First-principles data

GFN1-xTB (tight binding) run on rock salt SiC, +2% (001) biaxial strain finished: energy relative to the unstrained cell = 10.56 meV/atom, mean in-plane stress, positive in tension = 8.701 GPa
PET-OMat-S (machine-learned potential) run on Hg2AsI [P3m1] finished: elastic constant C11 = 21.65 GPa, elastic constant C12 = 45.56 GPa, elastic constant C13 = 24.36 GPa, elastic constant C33 = 70.08 GPa, elastic constant C44 = -11.30 GPa